## VRhTe4 (space group Cm, monoclinic)
r²SCAN+rVV10 results
log moment slope with log volume: 0.61
hydrostatic bulk modulus: 36.5 GPa

## Pt3Ni2Ca (space group P6/mmm, hexagonal)
r2SCAN results
log moment slope with log volume: 5.69
hydrostatic bulk modulus: 163 GPa

## PdY2La (space group Pnma, orthorhombic)
r2SCAN results
log moment slope with log volume: 1.36
hydrostatic bulk modulus: 47.1 GPa

## AuPd6Ni (space group P4/mmm, tetragonal)
r2SCAN results
log moment slope with log volume: 0.70
hydrostatic bulk modulus: 179 GPa

## AlMn3Hf2 (space group R-3m, rhombohedral)
r2SCAN results
log moment slope with log volume: 1.34
hydrostatic bulk modulus: 96.9 GPa

## Ti6RhPd5 (space group Immm)
r2SCAN results
log moment slope with log volume: 0.99
hydrostatic bulk modulus: 170 GPa

## AlRuCo2C (space group P4/mmm, tetragonal)
r2SCAN results
log moment slope with log volume: 2.36
hydrostatic bulk modulus: 229 GPa

## AgEu (space group Pnma, orthorhombic)
r2SCAN results
log moment slope with log volume: 0.00
hydrostatic bulk modulus: 35.4 GPa

## Ta2MnFeIr2Zn2 (space group P-4m2)
r2SCAN results
log moment slope with log volume: 1.20
hydrostatic bulk modulus: 197 GPa

## Sn2MgCa2 (space group P4/mbm, tetragonal)
r2SCAN results
log moment slope with log volume: -0.27
hydrostatic bulk modulus: 42.6 GPa

## YbAlO3 (space group Pnma)
r2SCAN results
log moment slope with log volume: 0.01
hydrostatic bulk modulus: 217 GPa

## CaSr4Ba7 (space group C2/m, monoclinic)
r2SCAN results
log moment slope with log volume: 0.05
hydrostatic bulk modulus: 9.8 GPa

## Cu2Cr3TiSe8 (space group R-3m)
r2SCAN results
log moment slope with log volume: 0.54
hydrostatic bulk modulus: 79.9 GPa

## Ni8Zr (space group I4/mmm, tetragonal)
r2SCAN results
log moment slope with log volume: 1.79
hydrostatic bulk modulus: 197 GPa

## RhFe8S8 (space group Fmmm, orthorhombic)
r2SCAN results
log moment slope with log volume: 0.57
hydrostatic bulk modulus: 80.0 GPa

## Ga8Fe4La (space group I4/mmm, tetragonal)
r2SCAN results
log moment slope with log volume: 1.15
hydrostatic bulk modulus: 97.9 GPa